Calculated properties

Compound & Symmetry & Theory & Computed band gap [eV] \\
\hline
BeCd2ZnS4 & R3m & HISS+SOC & 3.04 \\
VRuBi & F-43m & HSE06 & 1.08 \\